DFT results

r²SCAN+rVV10 gives bare Ni(110) following hydrogen adsorption, 8.8 × 10¹⁴ cm⁻² H added (0.68 nm² slab cell) (remark: its electronic state is in doubt; this method missed its lab check on level shifts) a work function of 4.48 eV and a change in work function from the unmodified surface of 0.17 eV.
LDA on r²SCAN+rVV10 geometries predicts that a free-standing (100) film of 6 cation layers cut from brookite (Pbca) TiO2 (indexed on a 9.2 × 5.4 × 5.1 Å cell, with 1 × (O replaced by 2 Cl) on each face per 28 Å² cell) (remark: not checked against measurements) has a surface energy (mean of both faces, relative to the crystal and free HCl and H2O at 0 K) of 0.7 J/m2, an energy change from the bare film (per O replaced by 2 Cl, taking up HCl and giving off H2O, negative if favorable) of -0.970 eV and a magnitude of the difference between its faces' vacuum levels of 0.00 eV.
RPBE on r²SCAN+rVV10 geometries predicts that one nickel atom on an unsupported 1H-phase WS2 monolayer with one sulfur vacancy on the upper side (remark: the same calculation in r2SCAN+rVV10 missed its lab check) has a binding energy (at its deepest site, against the free atom, positive if bound) of 3.58 eV, an energy relative to the free atom (at the transition state for passing through) of 1.52 eV, an energy relative to an adatom on the pristine sheet (at its deepest site) of -1.21 eV and an energy relative to an adatom on the pristine sheet (at the transition state for passing through) of 3.89 eV.
r²SCAN+rVV10 gives Zr(NMe2)4 adsorbed on a free monolayer of MoS2 (coverage 0.72 per nm², intact) (remark: not checked against measurements) an adsorption energy (negative if bound) of -0.84 eV.
HSE06-D3(BJ)//r²SCAN+rVV10 predicts that the reaction CoBr* + Cl* → Co vacancy + CoClBr(g) at a top Co atom (originally bonded to 5 Cl) on CoCl2(10-14) surface (1.49 nm² slab cell) (remark: not checked against measurements) has a desorption energy of the etch product of 3.04 eV.
DFT (PBEsol) gives Ge at the Σ5 (001) twist grain boundary in bcc Mo (1 solute atom per 0.99 nm²) (remark: only its sign in r2SCAN was checked against measurements) a Rice-Wang change in the work of separation per solute atom (negative if embrittling) (solute left where the cleavage finds it) of -0.98 eV.
ωB97M-V//ωB97X-D3(BJ) gives the gas-phase electron-impact dissociative ionization e + GeFBr → GeF⁺ + Br + 2e (remark: not checked against measurements) a thermochemical threshold energy at 0 K of 10.95 eV.
harmonic transition-state theory on rev-vdW-DF2 gives the reaction SiH3OC(CH3)(CHC(CH3)(O))* → SiH2OC(CH3)(CHC(CH3)(O))* + H* on Ir(211) (remark: this method missed its lab check on barriers; it probably has a faster way to split; the saddle is mainly another motion than the bond's breaking) a log10 of the reaction probability per collision from the gas (300 °C) of 0.0.